AlNi6Ti5(001) surface (Immm, orthorhombic), thickness t = 12.0 Å | r²SCAN | work function Φ: 4.01 eV
Ta8Se3S (I4mm, tetragonal) | rev-vdW-DF2 | D(E) averaged from about 0.4 eV below to about 0.4 eV above EF: 0.586 states/eV per atom | mixing enthalpy with respect to P4/nmm Ta2Se and P4/nmm Ta2S: 2.785 meV/atom
alpha-MoB2 (P6/mmm, hexagonal), Y_Mo defect, 1 of 8 replaced | DFT-LDA | D(E) averaged from about 0.4 eV below to about 0.4 eV above EF: 0.444 states/eV per atom
GaCsSe2 (C2/c, monoclinic), As_Se defect, 1 of 16 replaced | r2SCAN+rVV10 (remark: doubtful: it includes the strain energy of another functional's geometry) | substitutional energy: 2.12 eV
ZrCdF6(001) surface (Fm-3m, cubic), thickness t = 4.2 Å | HSEsol | electron affinity χ: 4.13 eV
Cu2NiCo4(11-20) surface (R3m, rhombohedral), thickness t = 6.1 Å | r²SCAN | magnetization M: 1.18 μ_B/atom
AgAu2 (I4/mmm, tetragonal), Li_Ag defect, 1 of 9 replaced | GGA-PBEsol | substitutional energy: -1.02 eV
GaAuPd2Sc4 (R-3m, rhombohedral) | GGA-PBEsol | formation energy from the elements: -0.82 eV per atom
vacancy-ordered double perovskite HfRb2Cl6(111) surface, thickness t = 5.8 Å | TM (remark: doubtful: it includes the strain energy of another functional's geometry) | surface energy: 0.10 J/m^2
Ni3Ir3Zr2 (Pmmm, orthorhombic) | r²SCAN | lattice parameter a: 3.865 Å | b-axis length: 3.885 Å | cell parameter along the c axis: 7.615 Å
Gd2Ge2O7 (C2/m, monoclinic), neutral V_O defect (site 3 of 3), periodic cell with 33 atoms | HSE | calculated largest eigenvalue gap in the neighborhood of the Fermi level: 4.343 eV | calculated HOMO-LUMO gap: 4.343 eV | total spin moment ms of the cell: 42 μB | maximum spin magnetic moment on a single atom: 6.926 μB
La6YAl (P4/mmm), neutral La vacancy (next to 8 La and 4 Y), 32-atom cell | r²SCAN | average outward displacement of the defect's nearest neighbors: -0.053 Å | largest displacement magnitude among host-lattice atoms: 0.172 Å